Computed values

Q: What does PBEsol give for neutral Cd$_{Sb}$ (next to 3 Cd and 1 Sn) in CdSnSb$_{2}$ (R3m) (relative to the pure elements, supercell of 28 atoms)?
A: The E$_{form}$ is 0.9 eV.

Q: What does PBEsol give for the MoGeSi (110) surface (I4mm) (9.2 Å thick film)?
A: The workfunction is 4.3 eV.

Q: What does LDA give for Ge$_{2}$STe (P2$_{1}$/m)?
A: The E$_{f}$ is -0.2 eV/atom.

Task: estimate the PBEsol result for Se$_{P}$ in Nb$_{4}$As$_{3}$P (Cm) (substituted fraction x = 1/6).
Answer: substitution energy E$_{sub}$ 0.6 eV

Task: estimate the PBE result for the silver indium telluride (11-20) surface (R3m) (9.3 Å thick film).
Answer: ionization energy 5.0 eV

Q: What does r2SCAN give for chalcopyrite-type zinc tin antimonide?
A: The length of lattice vector a is 6.326 angstrom and the cell parameter along the c axis is 12.63 angstrom.
In the lab, it shows a = 6.273, c = 12.546 Å (chalcopyrite, 298 K).

Task: estimate the r2SCAN result for Hg substituting for In (site 2 of 3) in In3Al2As5 (R3m) (1 in 12) (remark: doubtful: the moment doesn't fit the electron count, so bands are partly filled on this k-mesh).
Answer: total spin moment m$_{s}$ of the cell 0.556 μ_B and maximum local spin moment 0.071 μ_B

Q: What does r2SCAN give for the LiC (100) surface (Immm) (7.3 Å thick film)?
A: The specific surface energy is 0.6 J/m2.

Task: estimate the rev-vdW-DF2 result for a sheet of H2FeO2 (P-3m1) (1 layer).
Answer: cleavage energy E$_{cl}$ 0.5 J/m2

Task: estimate the HSE06 result for the HgZnSSe (11-20) surface (P3m1) (8.0 Å thick film).
Answer: ionization energy 6.2 eV

Q: What does r2SCAN give for K2BiNbO6 (Fm-3m) (remark: doubtful)?
A: The calculated widest gap in the density of states around E$_{F}$ is 0.878 eV and the calculated energy of the lowest unoccupied state relative to the highest occupied state is 0.878 eV.

Q: What does WC give for neutral As$_{i}$ in In$_{4}$As$_{3}$P (P-43m) (32-site supercell) (remark: doubtful: the moment doesn't fit the electron count, so bands are partly filled on this k-mesh)?
A: The calculated energy of the lowest unoccupied state relative to the highest occupied state is 0.000 eV.